{"formula": "(100)-oriented Fr₂MgF₄ surface", "sg": "I4/mmm", "case": "slab thickness = 4.2 Å", "xc": "PET-MAD-S 1.6 (machine-learned potential)", "surface formation energy [J/m^2]": 0.34}